First-principles data

Task: estimate the r2SCAN result for a (01-15) slab of Ga7Rb (R-3m, #166).
Answer: work function 3.77 eV

Q: What does r2SCAN give for a (0001) slab of PdTc3 (P6_3/mmc, #194)?
A: The work function is 5.08 eV.

Q: What does r2SCAN give for a (013) slab of RhTiAs (Pnma, #62)?
A: The work function is 4.19 eV.

Task: estimate the r2SCAN result for a (210) slab of SnAl2La2 (P4/mbm, #127).
Answer: work function 3.62 eV

Task: estimate the r2SCAN result for a (011) slab of Mn2NiS4 (Imma, #74).
Answer: work function 5.90 eV

Task: estimate the r²SCAN+rVV10 result for the (0001) surface of TaS (P63/mmc).
Answer: work function 5.06 eV

Task: estimate the r2SCAN result for a (100) slab of Co4TiZr (F-43m, #216).
Answer: work function 4.15 eV

Task: estimate the PBEsol result for a (101) slab of Sn6PdSr2 (Cmce, #64).
Answer: work function 3.38 eV

Task: estimate the r2SCAN result for a (010) slab of In2NiCa (Cmcm, #63) (nonmagnetic calculation).
Answer: work function 2.76 eV

Q: What does r2SCAN give for a (041) slab of Zn3Pt2Sr3 (Cmcm, #63)?
A: The work function is 2.55 eV.

Q: What does r2SCAN give for a (100) slab of Nb5TaC4 (C2/m, #12)?
A: The work function is 4.21 eV.

Q: What does r²SCAN+rVV10 give for a (201) slab of L10 AuCu (P4/mmm, #123)?
A: The work function is 4.89 eV.

Task: estimate the r2SCAN result for the (021) surface of Cu3In (Pmmn).
Answer: work function 4.55 eV

Q: What does r2SCAN give for a (210) slab of CoB (Pnma, #62) (nonmagnetic calculation)?
A: The work function is 5.33 eV.

Q: What does r2SCAN give for a (131) slab of Co3Fe2Th (Cmmm, #65)?
A: The work function is 3.64 eV.

Task: estimate the r2SCAN result for a (210) slab of Ni2MgY2 (P4/mbm, #127) (nonmagnetic calculation).
Answer: work function 3.08 eV